According to PBE, Mg3Cd2Zn3S8 [Cmm2] (remark: doubtful: it includes the strain energy of another functional's geometry) has a formation energy of -1.00 eV per atom. According to WC, PdPtCu6 [Fm-3m] (remark: doubtful: it includes the strain energy of another functional's geometry) has a formation energy of -0.11 eV per atom. According to revPBE, TiNbGe2Si2 [C2] (remark: doubtful: it includes the strain energy of another functional's geometry) has a formation energy of -0.38 eV per atom. At the vdW-DF-cx level, delta′-NbN [P63/mmc] (remark: doubtful: it includes the strain energy of another functional's geometry) shows a formation energy of -1.56 eV per atom. In experiments on NbN (phase not stated), the formation enthalpy is -56.2 kcal/mol, or -1.22 eV/atom (298 K). According to r²SCAN, PdNiGaAs [Pmn21] has a formation energy of -0.40 eV per atom. According to PBEsol, Ti2CN [R-3m] (remark: doubtful: it includes the strain energy of another functional's geometry) has a formation energy of -1.60 eV per atom. According to MACE-MPA-0 (machine-learned potential), Ir2ZnB2 [I4/mmm] has a formation energy of -0.32 eV per atom. According to BLYP, YInGa4Al2N8 [Cm] has a formation energy of -0.84 eV per atom. At the r²SCAN level, a two-dimensional structure of CuSnO2 [P4mm] (layer count 1) (remark: doubtful: it includes the strain energy of another functional's geometry) shows a formation energy of -0.92 eV per atom. According to PET-OMat-S (machine-learned potential), Os3RuP8 [C2/m] has a formation energy of -0.55 eV per atom. According to optB88-vdW, Ti3W2Si3 [P63/mcm] has a formation energy of -0.47 eV per atom. At the LDA level, Hf3S5Se [Cm] (remark: doubtful: it includes the strain energy of another functional's geometry) shows a formation energy of -1.63 eV per atom. At the PBEsol level, Fe3PtNi2 [C2/m] shows a formation energy of -0.11 eV per atom. According to rSCAN, FeNi2O4 [Fd-3m] (remark: doubtful: it includes the strain energy of another functional's geometry) has a formation energy of -1.00 eV per atom. At the PBE+D3(BJ) level, NbSe2 (niobium diselenide) [P63/mmc] shows a formation energy of -0.85 eV per atom. At the PBEsol level, B3 zinc oxide shows a formation energy of -1.48 eV per atom. In the lab, ZnO (zincite, P63mc) shows a formation enthalpy of -348.3 kJ/mol (298 K). At the MACE-MPA-0 (machine-learned potential) level, Na2SnO3 (sodium stannate) [C2/c] shows a formation energy of -1.87 eV per atom. In experiments on Na2SnO3 (phase not stated), the formation enthalpy is -276 kcal/mol (298 K). At the vdW-DF-cx level, Mo2SSe3 [P2/m] (remark: doubtful: it includes the strain energy of another functional's geometry) shows a formation energy of -0.78 eV per atom. According to PBE, Au3Ag4In5 [Cm] (remark: doubtful: it includes the strain energy of another functional's geometry) has a formation energy of -0.08 eV per atom. According to PBEsol, a two-dimensional structure of Si2Se3S (remark: doubtful: it includes the strain energy of another functional's geometry) has a formation energy of -0.46 eV per atom. At the PET-OMat-S (machine-learned potential) level, TiTaAl4 [Amm2] shows a formation energy of -0.34 eV per atom. At the PET-OMat-S+D3(BJ) (machine-learned potential) level, AlInSc3N5 [Imm2] shows a formation energy of -1.45 eV per atom. According to MACE-MPA-0 (machine-learned potential), thortveitite-type indium germanate has a formation energy of -1.79 eV per atom. According to BLYP, Nb8Ni2SnSi [P422] has a formation energy of -0.08 eV per atom. According to rev-vdW-DF2, a two-dimensional structure of MoSeTe [P63mc] (layer count 1) has a formation energy of -0.34 eV per atom. At the PBE level, orthorhombic SrSnO3 [Pnma] shows a formation energy of -2.22 eV per atom. According to PBE, a two-dimensional structure of Hf2ZrS6 [C2/m] (layer count 1) (remark: doubtful: it includes the strain energy of another functional's geometry) has a formation energy of -1.63 eV per atom. At the PBE level, RuRh [R-3m] shows a formation energy of 0.05 eV per atom. At the PBEsol level, RbAgIn2Br8 [P-1] shows a formation energy of -1.00 eV per atom. According to LDA, B27 titanium monosilicide has a formation energy of -0.86 eV per atom. When TiSi (Pnma) is measured, the formation enthalpy is -39.2 kcal/mol (orthorhombic). According to PBE, TiNb2Al9 [C2/m] (remark: doubtful: it includes the strain energy of another functional's geometry) has a formation energy of -0.41 eV per atom. At the rev-vdW-DF2 level, a two-dimensional structure of GeSe2 (germanium diselenide) [P-3m1] (layer count 1) shows a formation energy of -0.05 eV per atom.